Computed values

formula & space group & case & method & remark & result \\
\hline
Ti$_{2}$GaGe$_{3}$ & Amm2, No. 38 & - & DFT-LDA & doubtful: it includes the strain energy of another functional's geometry & heat of formation -0.54 eV/atom \\
MgTi$_{5}$ & P$\bar{6}$m2, No. 187 & point defect Ti$_{Mg}^{0}$, 24-atom cell, Ti-rich & PET-OMat-S (machine-learned potential) & - & formation energy 0.31 eV \\
Y$_{3}$Rh$_{9}$Sn$_{3}$Si$_{2}$ & P$\bar{6}$2m, No. 189 & point defect V$_{Si}^{0}$, 34-atom cell & DFT (PBEsol) & - & density of states N(E) averaged over approximately E$_{F}$ ± 0.4 eV 0.416 states/eV per atom \\
VCu$_{3}$O$_{6}$ & Cmc2$_{1}$, No. 36 & (100) surface, 7.9 Å film & r2SCAN meta-GGA & - & ionization energy 6.95 eV \\
Ta4Ir5 & I4/mmm & Cu substituting for Ir (next to 6 Ir and 6 Ta), 1 in 15 & DFT (PBEsol) & - & density of states N(E) averaged over approximately E$_{F}$ ± 0.4 eV 0.663 states/eV per atom \\
LaYAg$_{2}$ & Fm$\bar{3}$m, No. 225 & (110) surface, 7.8 Å film & DFT (PBEsol) & - & electron work function 3.10 eV \\
Cs$_{2}$CuBrCl$_{6}$ & I4/mmm, No. 139 & - & PET-OMAD-S (machine-learned potential) & - & K$_{0}$ 15 GPa \\
RbKS & Pnma, No. 62 & (001) surface, 9.4 Å film & r2SCAN meta-GGA & - & ionization energy 2.96 eV \\
CaTi$_{2}$WO$_{8}$ & C2/m, No. 12 & (100) surface, 3.5 Å film & optB86b-vdW & doubtful: it includes the strain energy of another functional's geometry & surface formation energy 1.69 J/m² \\
Ti$_{3}$Re$_{8}$Al & P3m1, No. 156 & - & r2SCAN meta-GGA & - & a 5.148 Å; c-axis length 8.375 Å; density ρ 14.34 g cm⁻³; mean nearest-neighbor separation 2.661 Å; average distance between Ti and its 16 nearest neighbours 3.045 Å \\
Pd$_{2}$Al & Pnma, No. 62 & point defect Mn$_{Al}$, 1 in 8 & v2-sregTM & - & density of states N(E) averaged over approximately E$_{F}$ ± 0.4 eV 0.367 states/eV per atom; spin polarisation near the Fermi level 0.43 %; net spin magnetization integrated over the cell 4.375 Bohr magnetons; maximum spin magnetic moment on a single atom 3.903 Bohr magnetons \\
Au$_{4}$In$_{7}$Bi & P$\bar{4}$3m, No. 215 & point defect Sn$_{Bi}$, 1 in 4 & r2SCAN meta-GGA & doubtful & density of states N(E) averaged over approximately E$_{F}$ ± 0.4 eV 0.305 states/eV per atom \\